Calculated properties

When 1L-SnS2 on a Ti3C2Cl2 electrode is calculated with r2SCAN+rVV10 with HSE06 band edges (remark: this method failed a lab check: a barrier's change between two contacts, against spectra), the Φ_Bn is 0.259 eV and the Φ_Bp is 2.20 eV.

We ran r2SCAN on Mn4FeCo3 (Immm, orthorhombic) and found that its enthalpy of formation is -0.17 eV/atom.

When a F-43m GaAs(110)/R-3m CuInO2(11-20) junction is calculated with r2SCAN+rVV10 with HSE06 band edges, the valence band lineup (film measured from the substrate) is 0.747 eV and the conduction band lineup (film measured from the substrate) is 0.366 eV.

When bilayer GaGeTe is calculated with r2SCAN+rVV10 (remark: this method failed a lab check: work of separation), the W_sep is 0.254 J/m^2.